Calculated properties

According to HSE06-D3(BJ)//r2SCAN+rVV10, the reaction O-[C2H6ClSi]* + MoCl5 → O-MoCl4* + [C2H6ClSi]Cl at a full inhibitor layer of dichlorodimethylsilane (bound by SiMe2Cl2 + H* → SiC2H6Cl* + HCl; 2.8 per nm²) on amorphous SiO2 with 4.1 OH/nm² (1.45 nm² periodic slab model) (remark: not checked against measurements; an unconfirmed saddle; one patch of a glass that a learned potential made; the slab has a lower form) has a TS energy relative to separated reactants of 2.00 eV and an activation barrier relative to the adsorbed state of 2.66 eV.